Simulation summary

reaction Ir(Me-amd)(CO)2* → Ir(CH3NC(CH3)NCH2)(CO)2* + H* on Ir(111), Me-amd: N,N'-dimethylacetamidinate | harmonic transition-state theory on rev-vdW-DF2 (remark: this method missed its lab check on barriers; the barrier may be too low, as DFT didn't follow the whole path) | log10 of the forward rate constant in s⁻¹ at 200 °C 6.1 | log10 of the forward rate constant in s⁻¹ at 300 °C 6.7 | log10 of the forward rate constant in s⁻¹ at 400 °C 7.1 | log10 of the reverse reaction rate per site in s⁻¹ at unit coverages and 300 °C 4.9 | log10 of the reaction probability per gas-surface collision at 300 °C 0.0
the reaction Ru(dmbd)* + O* → Ru(CH3C(CH2)C(CH2)CH2)* + OH* on Ru(10-15), dmbd: 2,3-dimethylbutadiene | harmonic transition-state theory on rev-vdW-DF2 (remark: this method missed its lab check on barriers) | log10 of the site-normalized forward rate constant in s⁻¹ at unit coverages, 200 °C -1.1 | log10 of the site-normalized forward rate constant in s⁻¹ at unit coverages, 300 °C 1.3 | log10 of the site-normalized forward rate constant in s⁻¹ at unit coverages, 400 °C 3.0 | log10 of the reverse reaction rate per site in s⁻¹ at unit coverages and 300 °C -0.2
reaction MoH2Cp2* + O* → MoH2(Cp)* + cyclo[CH(O)CHCHCHCH]* on Mo(110) precovered with 11.4 O per nm², in-plane cell area 1.75 nm² | harmonic transition-state theory on r2SCAN+rVV10//rev-vdW-DF2 (remark: the same calculation in rev-vdW-DF2 missed its lab check on clean surfaces' barriers; the layer rearranges into a lower form than its reference; the layer has a lower arrangement that the search missed; the barrier may be far too high, as the path may not begin at the reactant's lowest pose; the barrier may be too low, as DFT didn't follow the whole path; DFT didn't follow the whole path; may be too fast, as any rise to the separated fragments isn't counted) | log10 of the site-normalized forward rate constant in s⁻¹ at unit coverages, 200 °C -7.0 | log10 of the site-normalized forward rate constant in s⁻¹ at unit coverages, 300 °C -3.4 | log10 of the site-normalized forward rate constant in s⁻¹ at unit coverages, 400 °C -0.9
reaction Rh(cod)(Cp)* → Rh(cyclo[CCHCHCHCH])(cod)* + H* on Rh(111) precovered with 10.2 H per nm², 1.57 nm² cell, cod: 1,5-cyclooctadiene | harmonic transition-state theory on r2SCAN+rVV10//rev-vdW-DF2 (remark: the same calculation in rev-vdW-DF2 missed its lab check on clean surfaces' barriers; the barrier may be too high, as the path starts above the reactants' lowest state; the slab's lower magnetic state isn't used; may be too fast, as any rise to the separated fragments isn't counted) | log10 of the forward rate constant in s⁻¹ at 200 °C 9.5 | log10 of the forward rate constant in s⁻¹ at 300 °C 10.2 | log10 of the forward rate constant in s⁻¹ at 400 °C 10.6